MS1 gives the (10-10) surface of KBiS2 [P-3m1] (3.5 Å film) a work function Φ of 5.01 eV.

r2SCAN+SOC predicts that the (11-20) surface of Y3PdAg2 [P-3m1] (5.0 Å film) has a work function Φ of 3.13 eV.